Simulation summary

Crystal	Symmetry	System	Method	Remark	Adsorption energy per F atom relative to ½ F₂ (negative = bound, no ZPE) [eV]
nickel monosilicide	Pnma	unsupported 0.84-nm-thick nanosheet with (001) faces, made, 12-atomic-layer slab, Si-terminated on both sides, unrelaxed spacing of 0.59 Å to the subsurface Ni layer, ordered F adlayer of 5.9 atoms/nm² on the top surface	PBEsol on rescaled r²SCAN geometries	not checked against measurements	-4.43
niobium arsenide	I4₁md	unsupported 1.77-nm-thick nanosheet with (001) faces, made, 12 atomic planes, different top and bottom terminations (top: Nb), ordered array of 8.3 F adatoms per nm² on the upper surface	RPBE on rescaled r²SCAN geometries	not checked against measurements	-4.22
copper	Fm3̄m	unsupported 0.76-nm-thick nanosheet with (110) faces, made, 6 layers of atoms, upper face decorated with ordered fluorine adatoms at an areal density of 5.5 nm⁻²	PBEsol on rescaled r²SCAN geometries	not checked against measurements	-3.17
molybdenum	Im3̄m	unsupported 0.73-nm-thick nanosheet with (111) faces, made, 8 layers of atoms, upper face decorated with ordered fluorine adatoms at an areal density of 5.8 nm⁻²	DFT-r2SCAN	not checked against measurements	-4.54
CoAl	Pm-3m	free-standing 0.8 nm thick (110) film, 4 atomic layers, with 8.9 F atoms/nm² adsorbed in an ordered layer on the top face	DFT-PBEsol	not checked against measurements	-3.72
CuAl2	I4/mcm	free-standing 0.57 nm thick (110) film, 5 atomic layers, both faces Al-terminated and cut 1.35 Å above the next Al layer, with 4.9 F atoms/nm² adsorbed in an ordered layer on the top face	DFT-r2SCAN	not checked against measurements	-4.85
titanium disilicide	Fddd	unsupported 1.07-nm-thick nanosheet with (001) faces, made, cell axes a, b, c in order of increasing length, atomic layers: 5, adsorbate: ordered atomic F on the top side, areal density: 5.1 atoms/nm²	DFT-r2SCAN	not checked against measurements; for the clean film: magnetic here, unlike the bulk, perhaps spuriously	-4.64
iridium	Fm3̄m	unsupported 1.11-nm-thick nanosheet with (111) faces, made, 5 layers of atoms, upper face decorated with ordered fluorine adatoms at an areal density of 7.8 nm⁻²	RPBE on rescaled r²SCAN geometries	not checked against measurements	-2.14
ruthenium aluminide	Pm3̄m	unsupported 1.04-nm-thick nanosheet with (100) faces, made, 7 atomic layers thick, Al-terminated top and bottom, top side covered with 5.6 ordered F adatoms per nm²	DFT-r2SCAN	not checked against measurements	-4.67
RhAl	Pm-3m	free-standing 1.05 nm thick (110) film, 5 atomic layers, with 8 F atoms/nm² adsorbed in an ordered layer on the top face	DFT-r2SCAN	not checked against measurements	-3.72
nickel monoaluminide	Pm3̄m	unsupported 0.74-nm-thick nanosheet with (111) faces, made, 9 atomic layers thick, Al-terminated top and bottom, top side covered with 7.1 ordered F adatoms per nm²	PBEsol on rescaled r²SCAN geometries	not checked against measurements	-4.27